Within r²SCAN, orthorhombic La₂Ga₃Sn₃ (Pmmm) is found to have a cell volume per atom of 24.9 A^3/atom.
Within r²SCAN, rhombohedral BaCa₂Zn₂Ge₂ (R3̄m) is found to have a zz component of the Ge electric-field-gradient tensor in its principal axis system of -5.74 ×10²¹ V/m², an asymmetry parameter of the electric field gradient at Ge of 0.00, a magnitude of e²qQ/h at the Ge site of 27.2 MHz and a highest ν_NQR(Ge) of 4.53 MHz.